Computed values

β-Ga2O3 in C2/m, No. 12, interstitial Mn atom (Mn_i); DD-RSH-CAM (remark: a lower state may be missing; less sure for a partly filled d or f shell; a charge may not be stable; the host's gap may be too wide; this method missed its lab check); (+4/+3) charge transition level above the VBM 1.85 eV; (+4/+3) charge transition level below the CBM 3.89 eV; (+3/+2) charge transition level above the VBM 1.91 eV; (+3/+2) charge transition level below the CBM 3.83 eV
FSG (SiOF) with 7 at.% F (modeled as Si36F8O68), one Ar atom, most favorable site in one cell, center to nearest glass atom 3.13 Å before insertion, shortest contact after insertion 3.19 Å for Ar–O; r²SCAN on r²SCAN+rVV10 geometries (remark: not checked against measurements; the glass is a bond-switching model); dissolution energy (referenced to the free gas, negative if favorable) -0.06 eV
the aqueous oxidation of the Si-P bond of SiH2(OH)-PH2 (a cluster model of phosphorus-doped silicon) by HO2⁻, 3 further explicit waters, etchant at 1 mol/L, multistep oxidation; LC-ωPBE-D3(BJ)/SMD//B3LYP-D4 (remark: this method missed its lab check; the change with temperature is unreliable); log10 k (Eyring, per bond, k in s⁻¹, 80 °C, 1 M etchant) 1.7
TaO(NH2)2⁻ formation through loss of neutral NH2 in DEA to gaseous TaO(NH2)3; r²SCAN-D4//ωB97X-D3(BJ) (remark: not checked against measurements); thermodynamic energy threshold E_thr at 0 K 3.71 eV
P42/nmc-phase HfO2 whose cation sites are 12.5% Al and whose O sites are 3.12% vacant, the vacancies compensating the dopant, in-plane lattice fixed to the polar phase's (001) plane at -2% biaxial strain, most stable orientation of this phase, one Hf28Al4O62 special quasirandom structure; r²SCAN+rVV10 (remark: this method missed its lab check; the tetragonal cell is distorted, and is tetragonal only on average); tr(ε^S)/3 (static, relative) 28.0; out-of-plane static permittivity at constant strain, with the four-fold axis perpendicular to the film 18.0; smallest principal static relative permittivity, strain-clamped 17.6; intermediate principal component of the static permittivity tensor (clamped) 22.4; greatest principal value of the static relative permittivity tensor at zero strain change 43.9
amorphous In-Zn oxide (In:Zn = 1:2), In atom (bonded to 5 O; 2.98 Å from the defect) at interstitial H (charge -1; as a hydroxyl; nearest metals Zn at 2.5 Å, Zn at 2.5 Å, Zn at 2.6 Å, Zn at 2.6 Å and In at 2.7 Å); LAK on r²SCAN geometries (remark: such values missed their lab check, which had only other elements; a learned potential made the glass; it may ionize in a larger cell; metals trap two of the electrons, and in HSE06 such forms are almost never as stable as charge +1; the sign means little, as η is near 1); ¹¹⁵In NMR quadrupolar coupling parameter C_Q -189 MHz
B2 LuAu; RPBE + Boltzmann transport with electron-phonon scattering (remark: the same calculation in r2SCAN missed its lab check); ρph(295 K) 16.2 μΩ-cm; electron mean free path λ at 295 K, from the ρλ product and the phonon-limited resistivity 7.22 nm
CH3NHCH on Ni(111); rev-vdW-DF2 (remark: this method missed its lab check); E_f [CH4(g)/NH3(g)/H2(g) reference] 1.74 eV
SiH2Br on Mo(111); optB88-vdW//rev-vdW-DF2 (remark: the same calculation in rev-vdW-DF2 missed its lab check; some starts fell apart, so it may be short-lived); E_f [SiH4(g)/HBr(g)/H2(g) reference] -2.93 eV
clean Ag(111), reaction MoO2Cl2 → MoO2Cl* + Cl* (dissociative adsorption), lateral cell area of 1.15 nm²; RPBE//r²SCAN+rVV10 (remark: r2SCAN+rVV10 missed its lab check on barriers; the saddle may be that of another motion); barrier height with respect to the start of the path 0.12 eV; ETS − E(separated reactants) 0.74 eV; reverse barrier height Eb,rev 0.03 eV; energetic span of the reaction path (largest rise from any state to a later one) 0.80 eV
splitting of SiHCH2CHCH2* into CH2CHCH2* and SiH* on the CoSi2(111) surface with silicon as the outermost layer; r²SCAN+rVV10//rev-vdW-DF2 (remark: the same calculation in rev-vdW-DF2 missed its lab check); activation energy (Ea) relative to the adsorbed reactant state 0.88 eV
diamond cubic Si, C–Ga defect pair (C_i–Ga_Si), lowest-energy configuration for each charge state; DD-r²SCAN; lowest principal value of the force dipole tensor at defect charge q = 0 (positive when it dilates the crystal) -4.1 eV; median of the three elastic dipole tensor eigenvalues for the defect with charge 0 (positive when the crystal tends to expand) 8.7 eV; maximum eigenvalue of the elastic dipole tensor Pij for q = 0 (positive = expansive) 15.6 eV
clean W(110), reaction C4H12NSi* + H2O → C4H13NOSi + H* at a full inhibitor layer of bis(dimethylamino)dimethylsilane (bound by SiMe2(NMe2)2 → SiC4H12N* + C2H6N*; 1.3 per nm²), supercell area 1.48 nm², p_gas = 10 Pa; transition-state theory on rev-vdW-DF2//r²SCAN+rVV10 (remark: r2SCAN+rVV10 missed its lab check on layers' densities and losses); Arrhenius Ea of the reaction from the adsorbed state at 250 °C 0.08 eV; decadic logarithm of the rate coefficient in s⁻¹ for reaction out of the adsorbed state at 250 °C 11.8; log kb (base 10, backward reaction, s⁻¹) at 250 °C 5.1; kB T² d ln k_des/dT for the gaseous product at 250 °C 1.20 eV; log10[k_des(product) (s⁻¹)] at 250 °C 8.4; log10 of the reaction probability per surface collision at 250 °C -3.3
Ru(0001) surface with a 1/4 ML p(2×2) oxygen adlayer in hcp hollow sites, Ti atom (bonded to 4 Cl, and to O and Ru of the surface) of intact adsorbed TiCl4, areal coverage of 0.99 per square nanometer; PBEsol ΔSCF on r²SCAN+rVV10 geometries (remark: its lab check passed, but had no case like this; partly dissociated, with a bond stretched by over 18%; its calibration, in a metal, may not carry over; at best metastable, as a reacted form is lower; a bond of the surface opens; less sure for a transition metal in a compound); Ti 2p3/2 core-level binding energy relative to EF (calibrated against one experimental peak) 455.28 eV
cubic Ge in Fd-3m, No. 227, Sn on Ge's site at the Lomer edge dislocation, Burgers vector 1/2⟨110⟩, line along ⟨110⟩, glide plane (001), core structure: 5/7 ring, one defect per 16.1 Å of line; HSE06 on r²SCAN geometries (remark: the same calculation in r2SCAN missed its lab check in Si; an electronic state is unsure; the crystal between the cell's cores is strongly sheared); dislocation binding energy for a Fermi level 0.05 eV above the valence band maximum, positive if attractive 0.67 eV; dislocation binding energy for a Fermi level 0.14 eV above the valence band maximum, positive if attractive 0.67 eV
amorphous In-Ga oxide (In:Ga = 1:5), O atom (neighbours Ga at 1.83 Å (which has 4 O), Ga at 1.90 Å (5 O), Ga at 1.98 Å (6 O); 2.98 Å from the defect) at an O vacancy holding two H (charge +1; as H2; the missing O was bonded to 3 Ga; nearest metals Ga at 2.2 Å, Ga at 2.2 Å, Ga at 2.5 Å, In at 3.5 Å and Ga at 3.7 Å); LAK on r²SCAN geometries (remark: not checked against measurements; a learned potential made the glass; it may ionize in a larger cell; this form is never the stable one in HSE06); contact hyperfine parameter for O-17 -50.5 MHz; principal ¹⁷O hyperfine coupling constant of smallest magnitude -44.6 MHz; principal value of A(¹⁷O) with the second-largest magnitude -44.6 MHz; largest-magnitude principal component of the oxygen-17 hyperfine interaction -62.3 MHz